MACE-MPA-0 (machine-learned potential) gives Mn2SSe [R-3m] (+2.4% biaxial strain in the (11-20) plane) (remark: not the ground state) an energy relative to the unstrained cell of 6.688 meV/atom and a mean in-plane stress, positive in tension of 2.349 GPa. SevenNet-l3i5 (machine-learned potential) gives CoPtNi2Si4 [Pm] (-1% biaxial strain in the (001) plane) a volume of 12.7 Å³ per atom. WC gives LaYAl2O6 [No. 155] ((0001) biaxial strain, ε = -1.5%) a computed band gap of 4.45 eV. PBEsol gives AlGa2P3 [I-4m2] (+3% biaxial strain in the (001) plane) a lattice constant a of 3.970 Å, a lattice constant c of 15.86 Å, a density of 3.446 g/cm³, a mean distance to the nearest neighbour of 2.384 Å, a shortest distance from Al to its first shell of neighbours of 2.384 Å and a longest distance from Al to its first shell of neighbours of 2.384 Å.